Calculated properties

A (110)-oriented slab of ScAg (about 12 Å thick) was studied in PW91, where its density of states within about 0.2 eV of the Fermi level equals 1.010 states/eV per atom.